Simulation summary

Formula; Case; Functional; Remark; Result
amorphous In-Zn oxide (In:Zn = 2:1); "Zn atom (bonded to 4 O; 3.61 Å from the defect) at an O vacancy with one H 3.7 Å away (charge -1; as H on metal; the missing O was bonded to 1 In and 2 Zn; the metals nearest to the vacant site are Zn at 1.7 Å, In at 1.8 Å, Zn at 1.8 Å, Zn at 3.0 Å and In at 3.4 Å)"; HSE06 on r2SCAN geometries; "such values missed their lab check; a learned potential made the glass; it may ionize in a larger cell; metals trap two of the electrons, and in HSE06 such forms are almost never as stable as charge +1"; ⁶⁷Zn quadrupolar coupling constant C_Q 13.9 MHz
amorphous In-Zn oxide (In:Zn = 1:2); "Zn atom (bonded to 4 O; 3.92 Å from the defect) at an O vacancy holding one H (charge +1; as H on metal; the missing O was bonded to 4 Zn; nearest metals Zn at 1.9 Å, Zn at 1.9 Å, Zn at 2.0 Å, Zn at 2.5 Å and Zn at 3.5 Å)"; DFT (r2SCAN); "such values missed their lab check; a learned potential made the glass"; "⁶⁷Zn quadrupolar coupling constant C_Q 16.0 MHz; quadrupole asymmetry parameter η 0.78"
amorphous phase of In-Ga-Zn-O with 1:3:6 cation stoichiometry; "Zn atom (bonded to 4 O; 3.84 Å from the defect) at an O vacancy (charge 0; the missing O was bonded to 1 In, 1 Ga and 2 Zn; nearest metals In at 1.6 Å, Ga at 1.9 Å, Zn at 2.1 Å, Zn at 2.1 Å and Zn at 3.5 Å)"; HSE06 on r2SCAN geometries; "such values missed their lab check; a learned potential made the glass"; ⁶⁷Zn quadrupolar coupling constant C_Q 17.5 MHz
amorphous gallium-zinc oxide (1:2 Ga:Zn); "Zn atom (bonded to 4 O; 3.38 Å from the defect) at an O vacancy (charge 0; the missing O was bonded to 1 Ga and 3 Zn; nearest metals Ga at 1.4 Å, Zn at 1.6 Å, Zn at 2.2 Å, Zn at 2.3 Å and Zn at 3.2 Å)"; HSE06 on r2SCAN geometries; "such values missed their lab check; a learned potential made the glass"; ⁶⁷Zn quadrupolar coupling constant C_Q 9.0 MHz
amorphous phase of In-Ga-Zn-O with 2:1:3 cation stoichiometry; "Zn atom (bonded to 4 O; 2.99 Å from the defect) at an O vacancy holding one H (charge -1; as H on metal; the missing O was bonded to 2 In, 1 Ga and 1 Zn; nearest metals In at 1.8 Å, In at 2.2 Å, Ga at 2.4 Å, Zn at 2.8 Å and Zn at 3.4 Å)"; HSE06 on r2SCAN geometries; "such values missed their lab check; a learned potential made the glass; it may ionize in a larger cell; metals trap two of the electrons, and in HSE06 such forms are almost never as stable as charge +1; includes a lasting rearrangement of the glass"; ⁶⁷Zn quadrupolar coupling constant C_Q 24.3 MHz
amorphous In-Ga-Zn oxide (In:Ga:Zn = 2:1:2); Zn atom (bonded to 4 O at 1.89 to 1.99 Å), defect-free, quenched sample 7; r2SCAN with semicore states; "such values missed their lab check; a learned potential made the glass"; ⁶⁷Zn quadrupolar coupling constant C_Q -16.4 MHz
amorphous indium-zinc oxide (1:5 In:Zn); "Zn atom (bonded to 4 O; 2.82 Å from the defect) at interstitial H (charge +1; as a hydroxyl; nearest metals Zn at 2.4 Å, Zn at 2.4 Å, Zn at 2.5 Å, Zn at 2.8 Å and Zn at 2.8 Å)"; DFT (r2SCAN); "such values missed their lab check; a learned potential made the glass"; "⁶⁷Zn quadrupolar coupling constant C_Q -16.4 MHz; quadrupole asymmetry parameter η 0.70"
amorphous phase of In-Ga-Zn-O with 5:1:6 cation stoichiometry; "Zn atom (bonded to 5 O; to 4 O without the defect; 3.63 Å from the defect) at an O vacancy with one H 2.5 Å away (charge -1; as H on metal; the missing O was bonded to 2 In and 2 Zn; the metals nearest to the vacant site are In at 1.6 Å, In at 1.9 Å, In at 2.5 Å, Zn at 2.5 Å and Zn at 2.8 Å)"; LAK on r2SCAN geometries; "such values missed their lab check; a learned potential made the glass; it may ionize in a larger cell; metals trap two of the electrons, and in HSE06 such forms are almost never as stable as charge +1; includes a lasting rearrangement of the glass; the sign means little, as η is near 1"; ⁶⁷Zn quadrupolar coupling constant C_Q -13.4 MHz
amorphous gallium-zinc oxide (1:5 Ga:Zn); "Zn atom (neighbours O at 1.91, 1.93, 2.01 and 2.01 Å; nearest metal Zn at 2.77 Å; 2.27 Å from the defect) at interstitial H (charge +1; as a hydroxyl; nearest metals Zn at 2.3 Å, Zn at 2.5 Å, Zn at 2.5 Å, Zn at 2.6 Å and Zn at 2.7 Å)"; DFT (r2SCAN); "such values missed their lab check; a learned potential made the glass"; "⁶⁷Zn quadrupolar coupling constant C_Q 14.7 MHz; quadrupole asymmetry parameter η 0.73"
amorphous In-Zn oxide (In:Zn = 1:3); Zn atom (bonded to 4 O at 1.92 to 2.03 Å), defect-free, quenched sample 7; r2SCAN with semicore states; "such values missed their lab check; a learned potential made the glass"; ⁶⁷Zn quadrupolar coupling constant C_Q 24.6 MHz
amorphous phase of In-Ga-Zn-O with 1:4:1 cation stoichiometry; "Zn atom (neighbours O at 1.84, 1.85 and 1.98 Å; nearest metal In at 3.07 Å; 3.83 Å from the defect) at an O vacancy (charge +2; the missing O was bonded to 1 In and 2 Ga; nearest metals Ga at 2.1 Å, In at 2.1 Å, Ga at 2.6 Å, Ga at 3.0 Å and In at 3.5 Å)"; HSE06 on r2SCAN geometries; "such values missed their lab check; a learned potential made the glass"; "⁶⁷Zn quadrupolar coupling constant C_Q 48.1 MHz; quadrupole asymmetry parameter η 0.77"
amorphous-phase InGaZnO4; "Zn atom (bonded to 4 O; 3.91 Å from the defect) at interstitial H (charge -1; as H on metal; nearest metals In at 1.8 Å, In at 2.2 Å, Zn at 2.4 Å, Ga at 3.1 Å and Ga at 3.3 Å)"; LAK on r2SCAN geometries; "such values missed their lab check; a learned potential made the glass; usually not the lowest form at this charge; includes a lasting rearrangement of the glass"; ⁶⁷Zn quadrupolar coupling constant C_Q 25.4 MHz